DFT results

compound  system  theory  remark  average cation Bader charge in cation layer 7 [e]  average cation Bader charge in cation layer 8 [e]
wurtzite Al0.67Sc0.33N(0001) film sandwiched between two Mo(110) electrodes under short-circuit boundary conditions  8 cation planes thick, ordered alloy with zigzag chains of the rarer cation, bcc Mo strained to fit the film, abrupt single-domain model, with Ru in place of the metal of the electrode's first plane at its top interface, polarized away from the top interface, planes counted from the interface that the polarization points away from  r2SCAN+rVV10  not checked against measurements; an electrode reconstructed  2.22  2.04